DFT results

DFT (PBE) predicts that TiVO<sub>4</sub> in I-4m2 (+3.6% [001] uniaxial strain, lateral dimensions fixed) has a mean nearest-neighbour distance of 1.940 Å, a shortest bond length from O to its first coordination sphere of 1.932 Å and a distance from oxygen to the furthest atom in its first coordination sphere of 2.047 Å. DFT (PBEsol) gives Nb<sub>3</sub>Ag in Pm-3m (with the lattice vectors of Zr<sub>3</sub>Ag) a mean nearest-neighbour distance of 3.071 Å and a ⟨d<sub>NN</sub>⟩ (Nb site, 12-fold coordination) of 3.071 Å. DFT (PBEsol) predicts that a nanosheet of ordered WS<sub>0.5</sub>Se<sub>1.5</sub> has a mean nearest-neighbour distance of 2.460 Å, a geometric thickness (center to center of the outermost atoms) of 3.398 Å, a lattice parameter a of 3.239 Å, a lattice parameter b of 5.605 Å and a ⟨d<sub>NN</sub>⟩ (W site, 6-fold coordination) of 2.493 Å. DFT (PBE) gives Pb₂HfNbO₆ in P4/mmm (+2.25% shear strain between [110] and [001]) a mean nearest-neighbour distance of 2.174 Å, a shortest bond length from O to its first coordination sphere of 2.035 Å and a distance from oxygen to the furthest atom in its first coordination sphere of 2.095 Å. DFT (PBEsol) predicts that Ge<sub>6</sub>STe<sub>5</sub> in P1 (+1.5% (001) biaxial strain, out-of-plane dimension fixed) has a mean nearest-neighbour distance of 2.712 Å, a shortest bond length from Ge to its first coordination sphere of 2.502 Å and a distance from germanium to the furthest atom in its first coordination sphere of 3.272 Å. DFT (PBE) predicts that a nanosheet of ordered ZrTe<sub>1.5</sub>Se<sub>0.5</sub> has a mean nearest-neighbour distance of 2.800 Å, a geometric thickness (center to center of the outermost atoms) of 3.656 Å, a lattice parameter a of 3.917 Å, a lattice parameter b of 6.800 Å and a ⟨d<sub>NN</sub>⟩ (Zr site, 6-fold coordination) of 2.859 Å. DFT (PBE) predicts that titanium dioxide (TiO<sub>2</sub>) in C2/c (with the lattice vectors of GeO<sub>2</sub>) has a mean nearest-neighbour distance of 1.813 Å and a ⟨d<sub>NN</sub>⟩ (Ti site, 4-fold coordination) of 1.815 Å. DFT (PBEsol) gives LaLuAl<sub>2</sub>O<sub>6</sub> in I-42m (+2.4% (100) biaxial strain, out-of-plane dimension fixed) a mean nearest-neighbour distance of 2.018 Å, a shortest bond length from O to its first coordination sphere of 1.918 Å and a distance from oxygen to the furthest atom in its first coordination sphere of 1.937 Å. DFT (PBEsol) gives beta-silicon nitride (+2% (0001) biaxial strain, out-of-plane dimension fixed) a mean nearest-neighbour distance of 1.757 Å, a shortest bond length from Si to its first coordination sphere of 1.756 Å and a distance from silicon to the furthest atom in its first coordination sphere of 1.768 Å. DFT (r2SCAN) predicts that Ba<sub>10</sub>InAl<sub>10</sub>Bi in Pmm2 (+2.4% (001) biaxial strain, out-of-plane dimension fixed) has a mean nearest-neighbour distance of 3.202 Å, a shortest bond length from Bi to its first coordination sphere of 3.567 Å and a distance from bismuth to the furthest atom in its first coordination sphere of 3.804 Å. DFT (PBE) predicts that ordered Ga<sub>0.75</sub>Al<sub>0.25</sub>N in P-43m (+1% [111] uniaxial strain, lateral dimensions fixed) has a mean nearest-neighbour distance of 1.936 Å, a shortest bond length from N to its first coordination sphere of 1.912 Å and a distance from nitrogen to the furthest atom in its first coordination sphere of 1.982 Å. DFT (PBE) predicts that ordered In<sub>0.5</sub>Al<sub>0.5</sub>Bi in Pmmm (+1.8% shear, axes [001] and [100]) has a mean nearest-neighbour distance of 3.086 Å, a shortest bond length from In to its first coordination sphere of 3.086 Å and a distance from indium to the furthest atom in its first coordination sphere of 3.389 Å. DFT (PBEsol) gives MoGaAs in I4mm (+1.6% (110) biaxial strain, out-of-plane dimension fixed) a mean nearest-neighbour distance of 2.652 Å, a shortest bond length from Mo to its first coordination sphere of 2.624 Å and a distance from molybdenum to the furthest atom in its first coordination sphere of 3.306 Å. DFT (PBE) gives ordered Sc<sub>0.5</sub>Ga<sub>0.5</sub>N in R-3m (with the lattice vectors of ScInN<sub>2</sub>) a mean nearest-neighbour distance of 2.298 Å and a ⟨d<sub>NN</sub>⟩ (Ga site, 6-fold coordination) of 2.288 Å. DFT (PBEsol) gives a nanosheet of SnBiSbTe<sub>4</sub> (ε<sub>biax</sub> = -1% in plane) a mean nearest-neighbour distance of 3.026 Å, a geometric thickness (center to center of the outermost atoms) of 11.23 Å, a shortest bond length from Sb to its first coordination sphere of 2.941 Å and a distance from antimony to the furthest atom in its first coordination sphere of 3.198 Å. DFT (PBEsol) gives Na<sub>6</sub>S<sub>5</sub>O in P31m (+3.6% (0001) biaxial strain, out-of-plane dimension fixed) a mean nearest-neighbour distance of 2.286 Å and a shortest bond length from Na to its first coordination sphere of 2.288 Å.